r2SCAN+rVV10 gives RuO4 adsorbed on Ru(0001) with a (2×2) overlayer of 0.25 ML O in hcp hollow sites (lateral cell area: 1.01 nm²) (remark: a lower, reacted state exists) an interatomic distance of the closest molecule–surface ruthenium–ruthenium pair of 2.79 angstrom.